Simulation summary

r2SCAN+rVV10 gives TlAgPb2Cl6 in R3 a shortest Ag–Cl distance of 2.70 Å, a shortest Pb–Cl distance of 2.84 Å and a shortest Tl–Cl distance of 3.08 Å.

r2SCAN+rVV10 gives Rb3Ca2CuCl9 in C2/m an E_hull of 39 meV atom⁻¹, an atomization energy per atom of 3.73 eV per atom and a crystal density of 2.90 g/cc.

r2SCAN+rVV10 predicts that RbIBrF in R3m has a splitting of the top two valence bands of 0.00 eV.

DFT (r2SCAN) gives BaNi3Si2 in C2/m an average net Bader charge per Ba atom of 1.20 e, an average net Bader charge per Ni atom of -0.41 e and an average net Bader charge per Si atom of 0.01 e.

hybrid DFT (HSE06) predicts that Ag2HgF5 in C2/c has a magnitude of the largest Ag magnetic moment within atomic spheres of 0.32 μ_B and a magnitude of the largest F magnetic moment within atomic spheres of 0.12 μ_B.

DFT (r2SCAN) predicts that YZrNi2P2 in P63/mmc has an avg. Bader vol. (Y) of 14.5 Å³, an avg. Bader vol. (Zr) of 12.9 Å³, an avg. Bader vol. (Ni) of 14.0 Å³ and an avg. Bader vol. (P) of 19.5 Å³.

DFT (r2SCAN) predicts that SrMgSi2P4 in I-4 has a calculated lowest direct bandgap of 1.56 eV.

r2SCAN+rVV10 gives LiGaHfCl6 in P-31c an average net Bader charge per Li atom of 0.91 e, an average net Bader charge per Ga atom of 0.81 e, an average net Bader charge per Hf atom of 2.50 e and an average net Bader charge per Cl atom of -0.70 e.

r2SCAN+U gives RbBa2PuO6 in P2_1/c a shortest Pu–O distance of 1.99 Å, a shortest Ba–O distance of 2.64 Å and a shortest Rb–O distance of 2.71 Å.

DFT (r2SCAN) gives PtSn4 in P4/nbm an ε_2 at 3 eV excluding the intraband (Drude) term of 17 and an ε_2 at 5 eV excluding the intraband (Drude) term of 6.4.

DFT (r2SCAN) gives MgZnAl2 in I4/mmm a reflectance at a wavelength of 450 nm of 88 %, a reflectance at a wavelength of 550 nm of 85 %, a reflectance at a wavelength of 633 nm of 81 % and a reflectance at a wavelength of 650 nm of 79 %.

DFT (r2SCAN) gives La3RhIrPdSn3 in P-6 (remark: metallic, and in good metals electrons carry most of the heat) a B/G ratio of 2.39, a longitudinal speed of sound of 4.08 km/s, a transverse acoustic velocity of 2.11 km/s, a Debye-averaged speed of sound of 2.36 km/s, a θ_Debye of 246 K and a minimum lattice thermal conductivity of 0.56 W/mK.

hybrid DFT (HSE06) gives Na6P4O10·4H2O in P-1 a calculated lowest direct bandgap of 4.96 eV and a calculated energy gap including spin-orbit interaction of 4.96 eV.

r2SCAN+rVV10 predicts that C14H15IO4S in P-1 has an electron effective mass along a direction 22° from [1−11] of 4.5 m0, an electron effective mass along a direction 19° from [11−1] of 5.0 m0 and an electron effective mass along a direction 21° from [1−1−1] of 7.7 m0.

DFT (r2SCAN) gives B20 MnSi a total magnetic moment per atom of 1.01 μB/atom. When it is measured, the saturation moment per atom is 0.2 μB (below Curie temperature).

DFT (r2SCAN) predicts that Y4GeS3 in R-3m has a spectral width of the hyperbolic regime of 0.22 eV and an avg. Im ε_inter for λ from 800 to 2500 nm of 20.

DFT (r2SCAN) predicts that La3Au2Ga3 in Cmcm has a Re(ε) at 633 nm of -0.67 and an imaginary part of the dielectric function at 633 nm of 17.

r2SCAN+rVV10 gives KEuVSe4 in P2_1/m a valence band edge splitting ΔE_v between spin channels of 1.04 eV and a fully spin-polarised energy range at the bottom of the conduction band of 0.32 eV.

r2SCAN+rVV10 gives Co2PdSe6 in C2/m an unscreened Drude plasma energy of 2.95 eV, a minimum unscreened plasma energy over polarizations of 1.77 eV, a lowest plasmon energy ħω_pl of 20.66 eV, a fraction of incident sunlight absorbed by an opaque specimen of 49 %, a daylight transmittance of a 10 nm film of 25 % and a spectral width of the hyperbolic regime of 0.00 eV.

DFT (r2SCAN) gives LaPt2GaAl in P4/nmm an unscreened Drude plasma energy of 4.67 eV, a minimum unscreened plasma energy over polarizations of 2.53 eV, a plasmonic FOM (−Re ε/Im ε) at 633 nm of 0.55, a fraction of incident sunlight absorbed by an opaque specimen of 37 %, a daylight transmittance of a 10 nm film of 35 % and an avg. Im ε_inter for λ from 800 to 2500 nm of 36.

DFT (r2SCAN) gives Y6Ge2AsS3 in C2/m an ε_2 at 3 eV excluding the intraband (Drude) term of 7.8 and an ε_2 at 5 eV excluding the intraband (Drude) term of 7.2.

DFT (r2SCAN) predicts that Y6SbS5 in C2/m has a volume per atom of 22.6 Å³/atom.

r2SCAN+rVV10 gives BaRhAuSb2 in P4/nmm a principal component of the electric field gradient at the barium site of 1.08 ×10²¹ V/m², an asymmetry parameter η of the Ba EFG tensor of 0.00, a Ba quadrupolar coupling magnitude of 6.15 MHz, a highest-frequency Ba NQR line of 3.07 MHz, a principal component of the electric field gradient at the rhodium site of -4.67 ×10²¹ V/m² and an asymmetry parameter η of the Rh EFG tensor of 0.00.

DFT (r2SCAN) gives Ta3SnB2 in P6_3/mmc a principal component of the electric field gradient at the tin site of -24.0 ×10²¹ V/m², an asymmetry parameter η of the Sn EFG tensor of 0.00, a principal component of the electric field gradient at the boron site of 0.13 ×10²¹ V/m², an asymmetry parameter η of the B EFG tensor of 0.00, a B quadrupolar coupling magnitude of 0.132 MHz and a highest-frequency B NQR line of 0.066 MHz.